Simulation summary

## InGaAlSb$_3$ (space group #44), +1% (100) biaxial strain
PET-OMat-S (machine-learned potential) results
minimum optical phonon frequency ω$_{min}$ at the Γ point (imaginary modes negative): 43.78 1/cm

## Ag$_6$BSi$_2$ (space group #189)
SevenNet-0 (machine-learned potential) results
minimum optical phonon frequency ω$_{min}$ at the Γ point (imaginary modes negative): 17.39 1/cm

## Sr2ZnMoO6 (space group Fm-3m), at 7.5 GPa
PET-MAD-S 1.6 (machine-learned potential) results
minimum optical phonon frequency ω$_{min}$ at the Γ point (imaginary modes negative): -144.1 1/cm

## alpha-AlF3 (space group R-3c), +1.5% shear strain between [1-100] and [11-20]
PBEsol results
minimum optical phonon frequency ω$_{min}$ at the Γ point (imaginary modes negative): 95.37 1/cm
relative permittivity ε$_r$ (electronic contribution, averaged over directions): 1.980
polarization-averaged long-wavelength refractive index: 1.407
experiment: unstrained AlF3 (R-3c): refractive index 1.385

## L10 NiFe (space group P4/mmm), +1.5% uniaxial strain along [001], other dimensions held
PBE results
minimum optical phonon frequency ω$_{min}$ at the Γ point (imaginary modes negative): 192.7 1/cm

## D022 niobium trialuminide, +2.25% (001) biaxial strain
LDA results
minimum optical phonon frequency ω$_{min}$ at the Γ point (imaginary modes negative): 168.9 1/cm

## ordered In$_{0.5}$AlGa$_{0.5}$O$_3$ (space group #146)
r2SCAN results
minimum optical phonon frequency ω$_{min}$ at the Γ point (imaginary modes negative): 171.1 1/cm

## TaSbO5 (space group Pm)
MACE-MPA-0 (machine-learned potential) results
remark: doubtful
minimum optical phonon frequency ω$_{min}$ at the Γ point (imaginary modes negative): 26.72 1/cm

## LaLuO3 (space group P3m1)
LDA results
minimum optical phonon frequency ω$_{min}$ at the Γ point (imaginary modes negative): 104.1 1/cm
relative permittivity ε$_r$ (electronic contribution, averaged over directions): 4.634
polarization-averaged long-wavelength refractive index: 2.153
optical anisotropy Δn (n$_e$ − n$_o$): -0.030

## ordered Si$_{0.5}$Ge$_{0.25}$Sn$_{0.25}$ (space group #156)
GFN1-xTB (tight binding) results
minimum optical phonon frequency ω$_{min}$ at the Γ point (imaginary modes negative): 49.74 1/cm

## VTaO4 (space group Cmc21)
CHGNet 0.3.0 (machine-learned potential) results
minimum optical phonon frequency ω$_{min}$ at the Γ point (imaginary modes negative): -101.6 1/cm

## Cd$_2$HgS$_2$Se (space group #8)
Stillinger-Weber (force field) results
minimum optical phonon frequency ω$_{min}$ at the Γ point (imaginary modes negative): 79.79 1/cm